SiO2(101) (α-cristobalite, 4.9 single silanols/nm²), band of the Si-O stretch of OH bonded to Hf and Si (one mode per cell) at the reacting site before the step O-HfCl3* + MeNH2 → O-HfCl2(NHMe)* + HCl (earlier: HfCl4 binds at O-H and loses Cl as HCl), lateral cell size 1.6 nm² | rev-vdW-DF2 | mean length of the stretching bonds 1.688 Å